| formula | space group | theory | result | experiment |
|---|---|---|---|---|
| CsSc(HPO4)2 | P21/c | r²SCAN shifted to the HSE06 gap | refractive index at 589 nm (at 36° from c) 1.63; refractive index at 589 nm (along b) 1.63; refractive index at 589 nm (at 40° from a) 1.64 | - |
| Mn2CuRb3Cl9 | C2/m | r²SCAN+U shifted to the HSE06 gap | refractive index at 589 nm (at 15° from c) 1.81; refractive index at 589 nm (at 13° from a) 2.19; refractive index at 589 nm (along b) 3.52 | - |
| Sc2O3 | R-3 | r²SCAN shifted to the HSE06 gap | refractive index at 589 nm (across c) 2.03; refractive index at 589 nm (along c) 1.94 | Sc2O3 (Ia-3): refractive index = 1.88 (at 550 nm), refractive index = 1.99 |
| AmHF10B2 | P21/m | r²SCAN shifted to the HSE06 gap | refractive index at 589 nm (at 33° from c) 1.41; refractive index at 589 nm (along b) 1.43; refractive index at 589 nm (at 56° from a) 1.43 | - |
| C6H4N3Cl | P-1 | r²SCAN+rVV10 shifted to the HSE06 gap | refractive index at 589 nm (nearly perpendicular to the ac plane) 1.58; refractive index at 589 nm (nearly perpendicular to the bc plane) 2.08; refractive index at 589 nm (at 7° from c) 2.30 | - |
| AgSrSBr | R-3m | r²SCAN+rVV10 shifted to the HSE06 gap | refractive index at 589 nm (across c) 2.22; refractive index at 589 nm (along c) 2.18 | - |
| ReCdO4F | C2/m | r²SCAN shifted to the HSE06 gap | refractive index at 589 nm (at 26° from a) 1.84; refractive index at 589 nm (at 45° from c) 1.87; refractive index at 589 nm (along b) 1.87 | - |
| FeLiSe4O10 | Pnc2 | r²SCAN+U shifted to the HSE06 gap | refractive index at 589 nm (along a) 2.06; refractive index at 589 nm (along b) 2.11; refractive index at 589 nm (along c) 2.16 | - |
| MgLi4Ge2S7 | Cc | r²SCAN shifted to the HSE06 gap | refractive index at 589 nm (at 24° from c) 2.15; refractive index at 589 nm (along b) 2.15; refractive index at 589 nm (at 28° from a) 2.17 | - |
| C10H18CuN2O8 | P21/c | r²SCAN+rVV10 shifted to the HSE06 gap | refractive index at 589 nm (nearly perpendicular to the bc plane) 1.52; refractive index at 589 nm (at 10° from c) 1.76; refractive index at 589 nm (along b) 1.78 | - |
| Co3Li2F8 | C2/m | r²SCAN+U shifted to the HSE06 gap | refractive index at 589 nm (nearly perpendicular to the bc plane) 1.47; refractive index at 589 nm (at 5° from c) 1.50; refractive index at 589 nm (along b) 1.50 | - |
| BaCd(SO4)2 | C2/m | r²SCAN shifted to the HSE06 gap | refractive index at 589 nm (at 5° from a) 1.61; refractive index at 589 nm (along b) 1.63; refractive index at 589 nm (nearly perpendicular to the ab plane) 1.65 | - |
| AgMnZrS4 | Imma | r²SCAN shifted to the HSE06 gap | refractive index at 589 nm (along a) 3.22; refractive index at 589 nm (along b) 3.54; refractive index at 589 nm (along c) 2.64 | - |
| In2MnNa2O6 | C2/m | r²SCAN+U shifted to the HSE06 gap | refractive index at 589 nm (nearly perpendicular to the ab plane) 1.91; refractive index at 589 nm (at 4° from a) 2.10; refractive index at 589 nm (along b) 2.13 | - |
| NpSm3Rb4S8 | R-3m | r²SCAN+rVV10 shifted to the HSE06 gap | refractive index at 589 nm (across c) 2.52; refractive index at 589 nm (along c) 2.15 | - |
| NaCdF3 | R3c | r²SCAN shifted to the HSE06 gap | refractive index at 589 nm (across c) 1.47; refractive index at 589 nm (along c) 1.46 | - |
| BaCrB2O6 | P-1 | r²SCAN+U shifted to the HSE06 gap | refractive index at 589 nm (at 38° from a) 1.97; refractive index at 589 nm (at 37° from c) 2.25; refractive index at 589 nm (at 31° from b) 2.75 | - |
| C12H15N3O7S | P21 | r²SCAN+rVV10 shifted to the HSE06 gap | refractive index at 589 nm (along a) 1.60; refractive index at 589 nm (along b) 1.91; refractive index at 589 nm (perpendicular to the ab plane) 1.99 | - |
| Y3DyLi4S8 | R-3m | r²SCAN shifted to the HSE06 gap | refractive index at 589 nm (across c) 2.47; refractive index at 589 nm (along c) 2.36 | - |
| PdSO3 | P21/m | r²SCAN+rVV10 shifted to the HSE06 gap | refractive index at 589 nm (at 29° from c) 1.97; refractive index at 589 nm (at 23° from a) 2.29; refractive index at 589 nm (along b) 2.36 | - |
| ZnSrPoO5 | C2/c | r²SCAN shifted to the HSE06 gap | refractive index at 589 nm (at 12° from c) 2.20; refractive index at 589 nm (along b) 2.29; refractive index at 589 nm (at 36° from a) 2.39 | - |
| PuSr2S4 | Pbam | r²SCAN+rVV10 shifted to the HSE06 gap | refractive index at 589 nm (along a) 2.53; refractive index at 589 nm (along b) 2.69; refractive index at 589 nm (along c) 2.76 | - |
| Cs5OBrCl2 | Immm | r²SCAN+rVV10 shifted to the HSE06 gap | refractive index at 589 nm (along a) 1.65; refractive index at 589 nm (along b) 1.68; refractive index at 589 nm (along c) 1.68 | - |
| ordered Hf0.75Ti0.25Se2 | R-3m | r²SCAN+rVV10 shifted to the HSE06 gap | refractive index at 589 nm (across c) 4.89; refractive index at 589 nm (along c) 3.44 | - |
| Li4MnCr3(PO4)4 | Pm | r²SCAN+U shifted to the HSE06 gap | refractive index at 589 nm (at 17° from a) 1.69; refractive index at 589 nm (at 18° from c) 1.70; refractive index at 589 nm (along b) 1.70 | - |
| Ni2TeO3Cl2 | P21/m | r²SCAN+U+rVV10 shifted to the HSE06 gap | refractive index at 589 nm (at 9° from c) 2.01; refractive index at 589 nm (along b) 2.03; refractive index at 589 nm (nearly perpendicular to the bc plane) 2.18 | - |
| β-HfNI | - | r²SCAN+rVV10 shifted to the HSE06 gap | refractive index at 589 nm (across c) 2.70; refractive index at 589 nm (along c) 2.72 | - |
| C19H11NO3 | P-1 | r²SCAN+rVV10 shifted to the HSE06 gap | refractive index at 589 nm (at 29° from a) 1.62; refractive index at 589 nm (at 41° from b) 2.16; refractive index at 589 nm (perpendicular to the ab plane) 2.39 | - |
| C16H10O4 | P21/c | r²SCAN+rVV10 shifted to the HSE06 gap | refractive index at 589 nm (at 28° from c) 1.90; refractive index at 589 nm (at 53° from a) 2.54; refractive index at 589 nm (along b) 2.59 | - |
| C6H16N2S4W | P-1 | r²SCAN+rVV10 shifted to the HSE06 gap | refractive index at 589 nm (at 17° from b) 2.09; refractive index at 589 nm (at 20° from c) 2.11; refractive index at 589 nm (at 15° from a) 2.15 | - |
| MoCaON2 | P1 | r²SCAN shifted to the HSE06 gap | refractive index at 589 nm (at 39° from b) 3.15; refractive index at 589 nm (at 26° from c) 3.37; refractive index at 589 nm (at 7° from a) 3.74 | - |
| Ca6N2Se3 | R-3c | r²SCAN shifted to the HSE06 gap | refractive index at 589 nm (across c) 2.46; refractive index at 589 nm (along c) 2.42 | - |